Computed values

At the r2SCAN+rVV10 level, Mn4S7Sb2 in P-1 shows a lowest optic-mode frequency ω_opt,min of -12 1/cm.